DFT results

Calculations on a 2D sheet of ordered PbTe0.75Se0.25 with revPBE (remark: doubtful: it includes the strain energy of another functional's geometry) yield an enthalpy of mixing from the two-dimensional end members PbSe and PbTe of the same structure type of 10.52 meV per atom.